According to DFT (r2SCAN), ordered Hf0.25Zr0.5Ti0.25Si (space group Pm, monoclinic) (-3% biaxial (001) strain at constant perpendicular cell length) has an energy relative to the unstrained cell of 38.08 meV/atom and a mean in-plane stress, positive in tension of -12.90 GPa.